DFT results

| Compound | System | Theory | Remark | Trap energy ET − EV for the +2/+1 transition, with respect to the a-InGaZn4O7 valence band [eV] |
|---|---|---|---|---|
| near-interfacial C_i defect in an a-HfO2/a-InGaZn4O7 stack | 1.1 Å into the amorphous InGaZn4O7 from interface 2, bonded to 3 O at charge +4, bonded to 1 In + 2 O at charge 0 | HISS | one site in one model; one charge is only metastable; includes a wider rearrangement of the stack; the defect moves or rebonds away from this site; not converged with the cell's size; its depth differs with its charge; the same calculation in HSE06 missed its lab check | 4.72 |